Simulation summary

BaLaCuS3 in P2_1/m, #11 by AM05 (remark: doubtful: it includes the strain energy of another functional's geometry) -> E_f -1.74 eV/atom
TiCo2Se3 in P2_1/m, #11, neutral lithium in an interstitial position (Li_i), 24-atom cell, from the pure elements by SevenNet-l3i5 (machine-learned potential) (remark: doubtful: it includes the strain energy of another functional's geometry) -> formation energy -1.35 eV
Ti5ZnGa2 in C2/m, Al substituting for Zn, 1 in 4 by r2SCAN -> energy of substitution -0.73 eV
Nb in Cccm, #66, (001) face, 14.4 Å film by r2SCAN -> surface formation energy 2.03 J/m²; vs measured: Nb (Im-3m): mean surface energy 2.1 J/m² (high temperature, near melting point)
ScCoGa3 in Pm-3m, #221 by PBEsol+DMFT -> largest paramagnetic-state d-shell local moment at long times 0.203 μB, highest instantaneous on-site magnetic moment of the d electrons 1.409 μB
Ba2LaAcO4I2 in Amm2, #38 by MACE-MPA-0 (machine-learned potential) -> volume per atom 27.3 A^3/atom
D024 TiPt3 in P63/mmc, (0001) surface, 11.2 Å film by HSE06 -> density of states N(E) averaged over approximately EF ± 0.2 eV 0.476 states/eV per atom
In7As6Sb in P1, #1 by r2SCAN -> unit-cell parameter a 4.368 angstrom, b lattice parameter 9.751 angstrom, cell parameter along the c axis 10.69 angstrom
RuFeCoGa in F-43m, #216, zinc atom occupying a cobalt lattice site (ZnCo), 12.5% Zn by r2SCAN -> density of states N(E) averaged over approximately EF ± 0.4 eV 0.452 states/eV per atom, spin polarisation in the vicinity of the Fermi level -13.22 %, total spin moment ms of the cell 36.48 μB, highest spin magnetic moment among all atomic sites 3.059 μB
MoPt in P4/mmm, #123, (101) face, 4.5 Å film by BEEF-vdW (remark: doubtful) -> density of states N(E) averaged over approximately EF ± 0.2 eV 1.268 states/eV per atom
SrY2Te4 in P2/m, #10 by HSE06 -> calculated largest eigenvalue gap in the neighborhood of the Fermi level 1.408 eV, calculated gap between the highest occupied and lowest unoccupied levels 1.408 eV
Ge9C, (010) film, about 8 Å thick, with Sn for the outermost Ge by r2SCAN (remark: doubtful: this method may have relaxed the cell to another structure than the given one) -> CBM depth below vacuum 4.42 eV